DFT results

We ran DFT (LDA) on a neutral Zr-site vacancy (V_Zr) (site 2 of 3) in Zr₅P₂S₄ [R3̄m] (33-atom host supercell) and found that its density of states within about 0.4 eV of the Fermi energy is 0.396 states/eV per atom. When a neutral Sc-on-Al antisite defect (Sc_Al) (next to 3 Al, 12 Fe and 1 Sc) in Al₃Fe₈Sc [P3m1] (36-atom host supercell) is calculated with DFT-PBEsol, the density of states within about 0.4 eV of the Fermi energy is 1.062 states/eV per atom, the spin polarization near the Fermi level is -0.73 %, the cell spin magnetic moment is 23.36 Bohr magnetons and the largest atomic spin magnetic moment is 1.349 Bohr magnetons. When In at the Au position (In_Au) (5-fold site) in Al₄Au₂YSi [P4/nmm] (1 in every 8 substituted) is calculated with vdW-DF-cx, the density of states within about 0.4 eV of the Fermi energy is 0.253 states/eV per atom. We ran DFT-PBEsol on Pb at the Cu position (Pb_Cu) in T′-phase CuLa₂O₄ (1 in every 5 substituted) and found that its density of states within about 0.4 eV of the Fermi energy is 0.111 states/eV per atom. We ran DFT-r2SCAN on Cd at the Au position (Cd_Au) in Ga₃AuLa₃Ge₂ [P31m] (1 in every 6 substituted) and found that its density of states within about 0.4 eV of the Fermi energy is 0.449 states/eV per atom. We ran DFT-r2SCAN on Mn substituting for Cu (next to 10 Cu, 3 Ni and 1 Y) in YNi3Cu9 [P-1] (1 in 18) and found that its density of states within about 0.4 eV of the Fermi energy is 0.499 states/eV per atom, its spin polarization near the Fermi level is -7.96 %, its cell spin magnetic moment is 4.472 Bohr magnetons and its largest atomic spin magnetic moment is 3.925 Bohr magnetons. We ran DFT-PBEsol on a neutral Ti-on-Co antisite defect (Ti_Co) in Al₃Co₂Ti [P4/mmm] (24-atom host supercell) and found that its density of states within about 0.4 eV of the Fermi energy is 0.703 states/eV per atom. When Cd substituting for Mg in Mg3Co4Si4 [I-43m] (1 in 12) is calculated with r²SCAN+SOC, the density of states within about 0.4 eV of the Fermi energy is 0.403 states/eV per atom. We ran r²SCAN+SOC on Ga at the In position (Ga_In) (site 2 of 3) in SnIn₃Cu₄ [Pmm2] (1 in every 12 substituted) and found that its density of states within about 0.4 eV of the Fermi energy is 0.287 states/eV per atom. When SnFe₃Mg₂ [R3̄m] is calculated with v2-sregTM, the density of states within about 0.4 eV of the Fermi energy is 0.799 states/eV per atom, the spin polarization near the Fermi level is -46.58 % and the largest atomic spin magnetic moment is 2.181 Bohr magnetons. When PdZnPu [Imma] is calculated with DFT (LDA), the density of states within about 0.4 eV of the Fermi energy is 2.087 states/eV per atom, the spin polarization near the Fermi level is 65.19 % and the largest atomic spin magnetic moment is 5.235 Bohr magnetons. We ran r²SCAN+SOC on a neutral Au vacancy in ZrAuInSn [Pmmm] (32-atom cell) and found that its density of states within about 0.4 eV of the Fermi energy is 0.396 states/eV per atom. When Pd5Al6 [C2/m] is calculated with DFT-PBEsol, the density of states within about 0.4 eV of the Fermi energy is 0.310 states/eV per atom. We ran PBEsol+U on Er at the Ti position (Er_Ti) in β-AuTi₃ (1 in every 24 substituted) and found that its density of states within about 0.4 eV of the Fermi energy is 1.216 states/eV per atom, its spin polarization near the Fermi level is -5.90 %, its cell spin magnetic moment is 2.557 Bohr magnetons and its largest atomic spin magnetic moment is 2.365 Bohr magnetons. We ran DFT-HSE06 on a neutral Cu-site vacancy (V_Cu) in CuAg₂SiS₄ [I4̄] (32-atom host supercell) (remark: doubtful: the average over energy may be far from the value at the Fermi level itself, and can even change the other way) and found that its density of states within about 0.4 eV of the Fermi energy is 0.538 states/eV per atom. We ran DFT-PBEsol on BiHfCd [Fmmm] and found that its density of states within about 0.4 eV of the Fermi energy is 0.488 states/eV per atom.